First-principles data

r2SCAN+rVV10 on rescaled rev-vdW-DF2 geometries gives S in place of one Mo atom 4.6 Å below the Mo(100) surface (remark: the same calculation in rev-vdW-DF2 missed its lab check on pure metals) a substitution energy ΔE$_{sub}$ (S reservoir: H$_{2}$S gas minus H$_{2}$, Mo reservoir: solid Mo) of 1.91 eV.